Calculated properties

HSE06 on r2SCAN geometries run on amorphous indium zinc oxide with an atomic In:Zn ratio of 2:1, O atom (bonded to 3 In; 2.93 Å from the defect) at interstitial H (charge -1; as a hydroxyl; nearest metals Zn at 2.1 Å, Zn at 2.4 Å, In at 2.7 Å, In at 2.8 Å and In at 2.9 Å) (remark: such values missed their lab check; a learned potential made the glass; it may ionize in a larger cell; metals trap two of the electrons, and in HSE06 such forms are almost never as stable as charge +1) finished: C_Q(¹⁷O) = -2.01 MHz
LAK on r2SCAN geometries run on amorphous indium zinc oxide with an atomic In:Zn ratio of 1:5, O atom (bonded to 1 In and 3 Zn at 1.94 to 2.12 Å), defect-free, melt-quenched sample 6 (remark: such values missed their lab check; a learned potential made the glass) finished: C_Q(¹⁷O) = 2.06 MHz
r2SCAN meta-GGA run on Y-substituted InGaZnO4 (R3m, 11.1% of the Zn sublattice, 1.4×10²¹ cm⁻³), Ga and Zn on separate crystal planes, periodically arranged neutral dopants, cell fixed to the undoped r2SCAN one, spin-orbit interaction omitted (remark: the same calculation in HSE06 missed its lab check) finished: rigid-band blue shift of the absorption edge of the undoped host at the same electron density = 1.350 eV, rigid-band electron optical effective mass of the undoped host at equal carrier density = 0.467 m_0, unscreened intraband plasma energy ħω_p of the dopant-free host with the Fermi level rigidly shifted to the same electron density = 2.01 eV
r2SCAN ΔSCF on r2SCAN+rVV10 geometries run on fluorinated monoclinic HfO2(001), with 7.6 bridging F per nm², surface Hf atom (bonded to 4 O and 2 F, and to O of the adsorbate; 1.1 Å below the adsorbate-free surface's top heavy atom; one of 2 alike) beside intact adsorbed Mo(CO)6, coverage 0.95 per nm² (remark: its lab check passed, but had no case like this; one of several forms of this termination; the surface is metastable, as it has a lower form; its calibration, in a metal, may not carry over; less sure for a transition metal in a compound) finished: Hf 4f7/2 BE (vs. E_vac of the adsorbate-free surface, one-point calibration to experiment) = 22.71 eV
HSE06 on r2SCAN+rVV10 geometries run on AlN, layered hexagonal, buckling suppressed by constraint, cation-site dopants Ca (16.7%) and Zr (16.7%), on a wurtzite-phase (0001) template at -2% epitaxial strain, single quasirandom Al32Ca8Zr8N48 supercell (remark: not checked against measurements) finished: energy relative to the wurtzite film = 422.5 meV per formula unit
DD-r2SCAN run on zinc-blende CdTe (F-43m), Os on Cd's site, net spin 2 μB at charge 0 and 3 μB at charge -1 (remark: the spin is unsure; a lower electronic state was found; such values missed their lab check) finished: Franck–Condon shift d_FC in charge state 0, from the geometry of charge state -1 = 0.21 eV, S_HR in charge state 0, from the geometry of charge state -1 = 22, effective harmonic phonon energy of the q = 0 potential energy curve in the 0/-1 configuration coordinate diagram = 8 meV, Franck–Condon shift d_FC in charge state -1, from the geometry of charge state 0 = 0.22 eV, S_HR in charge state -1, from the geometry of charge state 0 = 22, effective harmonic phonon energy of the q = -1 potential energy curve in the 0/-1 configuration coordinate diagram = 9 meV
r2SCAN meta-GGA run on amorphous gallium zinc oxide with an atomic Ga:Zn ratio of 1:1, O atom (bonded to 1 Ga and 3 Zn; 3.24 Å from the defect) at an O vacancy holding two H (charge 0; as two H on metals; the missing O was bonded to 2 Ga and 1 Zn; nearest metals Ga at 1.8 Å, Ga at 1.9 Å, Zn at 2.4 Å, Zn at 2.6 Å and Ga at 3.4 Å) (remark: such values missed their lab check; a learned potential made the glass; includes a lasting rearrangement of the glass) finished: C_Q(¹⁷O) = 1.64 MHz, EFG tensor asymmetry = 0.59
r2SCAN+rVV10 run on AbC AcB-stacked PtSSe on ZrS2, with PtSSe ordered Se-Pt-S from the bottom, sites labeled bottom to top, uppercase for anions and lowercase for cations, strained to the same lattice parameter (remark: not checked against measurements) finished: perpendicular distance between facing atomic planes of neighbouring layers = 3.084 Å, potential step (top vacuum minus bottom vacuum) = -689.4 mV, interlayer shear frequency ω_S in the rigid-layer model = 17.2 cm⁻¹, interlayer breathing mode of rigid layers = 34.0 cm⁻¹, transferred electron density Δn (bottom layer → top layer) = -1.67 ×10¹² cm⁻²
r2SCAN meta-GGA run on amorphous In-Ga-Zn oxide (In:Ga:Zn = 3:2:1), Zn atom (bonded to 4 O; 3.16 Å from the defect) at an O vacancy holding two H (charge 0; as two H on metals; the missing O was bonded to 2 In and 1 Ga; nearest metals Ga at 2.0 Å, In at 2.0 Å, In at 2.2 Å, Ga at 3.2 Å and Ga at 3.4 Å) (remark: not checked against measurements; a learned potential made the glass; with the core hole its sign may differ) finished: Zn 1s BE shift (initial state only) vs. mean Zn BE of the defect-free film = 0.06 eV, initial-state contribution to the Zn 1s binding energy shift, referenced to the same atom with no defect present = -0.09 eV
r2SCAN molecular dynamics run on clean W(100) surface, one impact of a neutral 25 eV He atom, incidence along the surface normal, lateral distance 0.93 Å to an W atom at the top and 1.44 Å to an W atom 1.5 Å below the top, slab temperature 0 K (remark: one trajectory, not a mean) finished: final kinetic energy of the remaining atoms after 422 fs = 6.13 eV, ΔE_pot at end of run (422 fs) = 14.10 eV, energy transferred to the surrounding solid, modelled by damping, over the full 422 fs trajectory = 4.99 eV
r2SCAN meta-GGA run on interstitial hydrogen near the interface between amorphous La2O3 and the underlying amorphous SiO2, interface 1, 5.5 Å into a-La2O3, bonds to 1 La + 1 O (q = +2) and to 4 La (q = -1), Fermi energy at the top of the a-La2O3 valence band, relative to H2 molecules (remark: one site in one model; not converged with the cell's size; its depth differs with its charge; not checked against measurements) finished: ΔH_f (q = -1) = 2.44 eV
r2SCAN+rVV10 run on α-Al2O3(0001) (hydroxylated, 15.3 μ-OH nm⁻²), etch step *Al + *OH + HF(g) + HF(g) → *Al-F + HF(g) + H2O(g) (HF turning OH into H2O, with a second HF as the proton's relay), 1.37 nm² surface cell (remark: the saddle covers only a later part of the step) finished: q_TS(O) of the reacting atom (Bader) = -1.41 e
DFT-LDA run on wurtzite-structure ZnS with 33.3% of its cation sites occupied by Cd, fully relaxed Zn32Cd16S48 supercell, one special quasi-random structure (remark: not checked against measurements) finished: κ_⊥ (static, perpendicular to c, fixed strain) = 8.88, low-frequency dielectric constant for E ∥ c, clamped cell = 9.40, ε_∞,⊥ = 6.21, high-frequency dielectric constant parallel to the c axis = 6.34
DFT-LDA run on (Sc, V)-codoped t-Hf0.5Zr0.5O2 (P42/nmc) with dopants on 9.38% and 9.38% of cation sites, respectively, fully relaxed Hf13Zr13Sc3V3O64 supercell, one special quasi-random structure (remark: not checked against measurements) finished: minimum pseudocubic lattice parameter = 4.986 Å, b_pc (a_pc ≤ b_pc ≤ c_pc) = 5.032 Å, longest edge of the pseudocubic cell = 5.117 Å
r2SCAN meta-GGA run on interstitial Re in amorphous Ta50C25N25, relaxation started from the biggest holes in the network, averaged over sites (remark: a learned potential made the glass) finished: q_Bader(Re) at the lowest-barrier saddle point = -0.05 e, volume enclosed by the zero-flux surfaces around Re at the lowest-barrier hop's saddle point = 18.2 Å^3, magnetic moment on Re at the transition state for the lowest-energy-barrier hop = 0 μB, nearest-neighbour distance of Re at the saddle point of the lowest-barrier hop = 2.00 Å
r2SCAN meta-GGA run on cubic dysprosium oxide, Au dopant on a Dy site, on the 24d site with 6 O neighbours at a mean 2.28 Å (remark: this charge state isn't settled) finished: Q_Bader(Au), q = +3 = 1.11 e
PBEsol ΔSCF on r2SCAN+rVV10 geometries run on clean Co(0001) surface, C atom (in C3H9Si; bonded to 3 H and Si; one of 3 alike) of the adsorbed product of the step SiHMe3 → SiMe3* + H*, adsorbed at an areal density of 1.19/nm² (remark: its lab check passed, but had no case like this; the product may have lower forms) finished: C 1s core-level binding energy (CLBE, Fermi-level reference, aligned to one measured peak) = 283.42 eV
HSE06 on r2SCAN+rVV10 geometries run on monolayer of In2Se2Te adopting the α-In2Se3 structure, layer sequence Te–In–Se–In–Se from top to bottom, polar form: fourfold metal down, structure: reversed, fourfold metal up, lattice of the polar form (remark: not checked against measurements) finished: valence band edge relative to the vacuum level above the top surface (at 0.33 of the distance from Γ to M) = -5.505 eV, E_CBM(Γ) − E_vac (top side) = -3.390 eV
r2SCAN-D4//ωB97X-D3(BJ) run on gaseous RuBrCl3 (remark: a ground state's spin is unsure) finished: singlet–triplet energy difference (triplet minus singlet) = 16.3 kJ/mol, energy of the quintet relative to the singlet = -9.8 kJ/mol
TASK on r2SCAN+rVV10 geometries run on Re-doped 2H-MoTe2 (P63/mmc) with 2% of Mo sites substituted (2.6×10²⁰ cm⁻³), bulk, neutral dopants in a periodic supercell, pristine r2SCAN+rVV10 lattice constants, C2v site symmetry, SOC neglected (remark: not checked against measurements; another form is close in energy, and other methods may prefer it; other states lie between the host-like edges) finished: computed E_g(doped) − E_g(undoped), taken between host-like band edges = 0.004 eV
HSE06-D3(BJ)//r2SCAN+rVV10 run on hydrogen-passivated Si(100)-2×1 surface with one hydrogen atom on each dimer atom, etch step (*Si)SiI3 + I2(g) → *SiI + SiI4(g) (I2 breaking the last Si-Si back bond; once the site has reacted with 2 HI), 1.18 nm² surface cell (remark: not checked against measurements; may include the relief of strain in an etched pit) finished: ΣE(isolated products) − ΣE(isolated reactants) = -1.17 eV
HISS run on interstitial F near the interface of amorphous HfO2 on amorphous InGaZn4O7, 3.3 Å into the amorphous InGaZn4O7 from interface 1, bonded to 1 In + 1 Zn at charge -1 (remark: one site in one model; shallow levels aren't counted; includes a wider rearrangement of the stack) finished: most stable charge state over the full E_F range of the a-InGaZn4O7 bandgap = -1 e
HSE06 hybrid DFT run on ordered In0.25Al0.75P (P-43m, No. 215), Ba_In defect, ordered alloy (remark: a charge may not be stable; the host's gap may be too narrow; not checked against measurements) finished: (+/0) CTL above the VBM = 0.78 eV, (+/0) CTL below the CBM = 1.62 eV, (0/-) CTL above the VBM = 0.99 eV, (0/-) CTL below the CBM = 1.42 eV
PBEsol on HSE06 geometries run on diamond-cubic Ge (Fd-3m), C on Ge's site next to a vacancy of Ge, at the measured lattice, charge -3, spin 1/2, about Cs symmetry, nucleus: C with 3 Ge at 1.99 to 2.00 Å, part of the defect and with the most spin finished: ¹³C Fermi contact term a = 42.6 MHz, b(¹³C) (where A∥ = a + 2b) = 28.9 MHz, local spin population from Voronoi analysis = 0.337 electrons